Cr2S3 (R-3) by PET-OMat-S (machine-learned potential) -> mean atomic volume 17.1 A^3/atom
Li2BiAsF12 (P-1), +0.5% uniaxial strain along [001] by SevenNet-l3i5 (machine-learned potential) -> mean atomic volume 13.9 A^3/atom
KNa2AgO2 (I4mm) by MACE-MPA-0+D3(BJ) (machine-learned potential) -> E_f -1.14 eV atom⁻¹
CoPtAl (F-43m) by DFT-PBEsol -> lowest q = 0 optical phonon frequency ν_opt (minus sign if imaginary) 198.2 cm-1
TaNb (Cmmm), on the lattice of TaMo by DFT-PBEsol -> theoretical VBM–CBM gap 0.00 eV
Na2H2NCl (Pm) by PET-OMat-S (machine-learned potential) -> E_f -0.58 eV atom⁻¹
ZrTiO4 (P-4m2), at 6 GPa by DFT-PBEsol (remark: doubtful) -> directional harmonic mean hole mass ⟨1/m_h*⟩⁻¹ 1.512 m_e
LuNbO4 (Pmc21) by DFT-PBE -> density ρ 7.533 g/cm^3, ⟨d_NN⟩ 2.037 angstrom, cell parameter a 3.416 angstrom, b 5.583 angstrom, length of lattice vector c 7.671 angstrom, average Lu-site bond length (7 nearest neighbors) 2.248 angstrom
WMoO6 (Imma), at 4 GPa by optB88-vdW -> mean atomic volume 13.8 A^3/atom
GaAlN2 (P3m1) by AM05 -> mean atomic volume 11.0 A^3/atom
AuP2SbSe6 (C2) by r2SCAN+D3(BJ) -> theoretical minimum direct band gap 1.399 eV
KNaNiF4 (I4mm) by PW91 (remark: doubtful: it includes the strain energy of another functional's geometry) -> E_f -2.55 eV atom⁻¹